1. Ga3NAs2 (space group C2221): DFT-PBEsol (remark: doubtful: it relaxed to a cell whose proportions differ from the given one's by over 8%) theoretical widest gap in the density of states around EF 0.205 eV, theoretical electronic gap between occupied and empty levels 0.205 eV
2. anhydrous cadmium sulfate (space group No. 63), N substitutional on O (NO) (2-fold site), 1 in every 24 substituted: DFT-HSE06 theoretical widest gap in the density of states around EF 2.923 eV, theoretical electronic gap between occupied and empty levels 2.923 eV, net magnetic moment of the simulation cell (spin only) 1 μ_B, largest on-site spin moment 0.578 μ_B
3. Ba₂MgAs₂ (space group No. 36), Sr substitutional on Ba (SrBa) (7-fold site), 1 in every 12 substituted: DFT-HSE06 theoretical widest gap in the density of states around EF 1.522 eV, theoretical electronic gap between occupied and empty levels 1.522 eV
4. dicesium carbonate (space group No. 14), P substitutional on O (PO) (site 1 of 3), 1 in every 12 substituted: DFT (LDA) theoretical widest gap in the density of states around EF 2.182 eV, theoretical electronic gap between occupied and empty levels 0.517 eV
5. trihafnium tetranitride (space group No. 12), Zr substitutional on Hf (ZrHf) (site 2 of 2), 1 in every 12 substituted: DFT-PBEsol theoretical widest gap in the density of states around EF 0.869 eV, theoretical electronic gap between occupied and empty levels 0.869 eV [experiment: undoped Hf3N4 (cubic Th3P4 type, I-43d): band gap 1.8 eV (nearly direct; spectroscopy combined with theory, soft X-ray spectroscopy)]
6. Ti₂Sn₃S₁₀ (space group No. 164): DD-RSH-CAM+SOC theoretical widest gap in the density of states around EF 1.324 eV, theoretical electronic gap between occupied and empty levels 1.324 eV
7. TiS2I2 (space group C2/m), neutral S vacancy (site 1 of 2), 30-atom cell: HSE06+D3 theoretical widest gap in the density of states around EF 1.736 eV, theoretical electronic gap between occupied and empty levels 1.736 eV
8. GaAl₂As₃ (space group No. 6): DFT-HSE06 theoretical widest gap in the density of states around EF 2.084 eV, theoretical electronic gap between occupied and empty levels 2.084 eV
9. Ga₃N₂P (space group No. 146), Mn substitutional on Ga (MnGa) (next to 3 N and 1 P), 1 in every 24 substituted: GW (G0W0 from HSE06) (remark: doubtful) theoretical widest gap in the density of states around EF 1.001 eV, theoretical electronic gap between occupied and empty levels 1.001 eV
10. ScBiS₃ (space group No. 11): DFT-HSE06 theoretical widest gap in the density of states around EF 1.957 eV, theoretical electronic gap between occupied and empty levels 1.957 eV
11. chalcopyrite silver selenogallate (space group No. 122), Cu substitutional on Ag (CuAg), 1 in every 10 substituted: DD-RSH-CAM theoretical widest gap in the density of states around EF 1.851 eV, theoretical electronic gap between occupied and empty levels 1.851 eV [experiment: undoped AgGaSe2 (I-42d): band gap 1.8 eV]
12. ordered Mg₀.₅Hg₀.₅Te (space group No. 15): vdW-DF-cx theoretical widest gap in the density of states around EF 1.519 eV, theoretical electronic gap between occupied and empty levels 1.519 eV
13. Na3LiI4 (space group Cmmm): DFT-HSE06 theoretical widest gap in the density of states around EF 4.739 eV, theoretical electronic gap between occupied and empty levels 4.739 eV
14. ordered Zr₀.₂₅Ti₀.₇₅Se₂, 2D slab: HSE12 theoretical widest gap in the density of states around EF 0.629 eV, theoretical electronic gap between occupied and empty levels 0.629 eV
15. WO3 (space group Pm-3m): PBE0 theoretical widest gap in the density of states around EF 2.410 eV, theoretical electronic gap between occupied and empty levels 2.410 eV [experiment: WO3 (P21/c): band gap 2.8 eV (approximate)]
16. zinc-blende BeSe (space group F-43m), Rh substituting for Be, 1 in 27: HISS (remark: doubtful) theoretical widest gap in the density of states around EF 2.063 eV [experiment: undoped BeSe (F-43m): band gap 4.2 eV]